First-principles data

PET-OMAD-S (machine-learned potential) gives tetragonal GaInTe4Zn (I-4) an elastic Debye temperature of 192.4 K.
DFT (r2SCAN) predicts that tetragonal ordered PbTe0.5Se0.5 (P4/mmm) has a lattice constant a of 4.506 Å, a lattice constant c of 6.375 Å, a density of 7.967 g/cm³, a mean distance to the nearest neighbour of 3.186 Å and a mean distance from Te to its 6 nearest neighbours of 3.187 Å.
SevenNet-l3i5 (machine-learned potential) gives the (100) surface of InBi (P4/nmm) (12.2 Å film) a surface energy of 0.3 J/m2.
DFT (PBEsol) gives cubic CuHf(110) surface (Pm-3m) (film thickness 9.0 Å) a density of states within about 0.2 eV of the Fermi level of 1.194 states/eV per atom.
DFT (PBEsol) predicts that β-Ge3N4(0001) surface (film thickness 7.7 Å) has a theoretical band gap of 0.8 eV.
hybrid DFT (HSE06) predicts that a sheet of monoclinic GeSe6Sn2 (C2/m) (3 ML) has a theoretical band gap of 0.9 eV.
DFT (r2SCAN) predicts that Sb substituting for Ge (next to 1 Ge and 3 Si) in SnGe2Si5 (P3m1) (1 in 8) has a density of states within about 0.4 eV of the Fermi level of 0.155 states/eV per atom.
MACE-MPA-0 (machine-learned potential) gives cubic Al3Rh(111) surface (Pm-3m) (film thickness 8.9 Å) a surface energy of 0.8 J/m2.